Simulation summary

Calculations on Cs3FeO(PO4) in Ama2 with r²SCAN+U yield a density of 4.31 g/cm³ and an energy above competing phases of 158 meV/atom.
Calculations on Na2BrCl3 in C2/m, monoclinic with DFT-r2SCAN yield a density of 2.49 g/cm³, an energy above competing phases of 16 meV/atom and a cohesive energy of 2.64 eV/atom.
Calculations on KIF6 in R-3 with DFT-r2SCAN yield a density of 3.72 g/cm³ and a cohesive energy of 2.94 eV/atom.
With DFT-r2SCAN, we obtain for CsTl2CrTe3 in Pm, monoclinic a density of 5.71 g/cm³, an energy above competing phases of 61 meV/atom and a cohesive energy of 2.73 eV/atom.
With DFT-r2SCAN, we obtain for RbNbWO6 in Ima2, orthorhombic a density of 5.43 g/cm³ and a cohesive energy of 6.19 eV/atom.
Calculations on RbClO3 in R3m, rhombohedral with rev-vdW-DF2 yield a density of 3.27 g/cm³. Experimentally, it has a density of 3.19 g/cm³ (298 K).
With DFT-PBE, we obtain for Th2OsTe in P6_3/mmc, hexagonal a density of 11.04 g/cm³, an energy above competing phases of -150 meV/atom, a cohesive energy of 6.68 eV/atom and a states at Fermi level of 0.30 per eV per atom.
Calculations on PdBe2 in Pnma, orthorhombic with DFT-r2SCAN yield a density of 6.80 g/cm³, an energy above competing phases of 103 meV/atom, a cohesive energy of 4.24 eV/atom and a states at Fermi level of 0.21 per eV per atom.
With r²SCAN+rVV10, we obtain for Pb2FeMoO6 in I4mm, tetragonal a density of 8.79 g/cm³, an energy above competing phases of 43 meV/atom, a cohesive energy of 5.14 eV/atom and a states at Fermi level of 0.20 per eV per atom.
Calculations on gamma-AlO(OH) in Cmc2_1, orthorhombic with DFT-r2SCAN yield a density of 3.11 g/cm³, an energy above competing phases of 6 meV/atom and a cohesive energy of 5.39 eV/atom. As measured, AlO(OH) (diaspore, Pnma) has a density of 3.44 g/cm³ (printed as specific gravity).
With r²SCAN+U, we obtain for CuNi(BO3)F in Pc, monoclinic a density of 4.93 g/cm³.
With DFT-r2SCAN, we obtain for LuCoRuSn in F-43m a density of 11.34 g/cm³, a cohesive energy of 4.99 eV/atom and a states at Fermi level of 0.20 per eV per atom.
With DFT-r2SCAN, we obtain for LuCrB4 in Cmmm, orthorhombic (no spin) a density of 8.04 g/cm³, a cohesive energy of 6.12 eV/atom and a states at Fermi level of 0.059 per eV per atom.
Calculations on CaMn2F6 in I4/mmm, tetragonal with r²SCAN+U yield a density of 4.01 g/cm³ and an energy above competing phases of 29 meV/atom.
With r²SCAN+U, we obtain for mawbyite (PbFe2(AsO4)2(OH)2) a density of 5.30 g/cm³ and an energy above competing phases of 5 meV/atom. In experiments on PbFe2(AsO4)2(OH)2 (carminite, Cccm), the density is 5.46 g/cm³ (X-ray cell).
Calculations on PaO in Fm-3m, cubic (no spin) with DFT-r2SCAN yield a density of 13.77 g/cm³, a cohesive energy of 7.16 eV/atom and a states at Fermi level of 2.04 per eV per atom. When PaO (B1, Fm-3m) is measured, the density is 13.4 g/cm³.